Simulation summary

compound, space group, functional, formation energy [eV/atom]
zirconium orthogermanate, Cmmm, SCAN, -2.73